Computed values

| crystal | case | functional | remark | shortest Cl-Cu distance [Å] | Bader charge of the Cl solute [e] | expansion normal to the boundary, relative to the clean one [Å] |
|---|---|---|---|---|---|---|
| Cl-doped Σ13 (320)[001] symmetric tilt GB in fcc Cu | substitutional at Cu site, 4.34 solute atoms/nm² | r2SCAN | the solute changed the boundary's structure | 2.26 | -0.61 | 0.47 |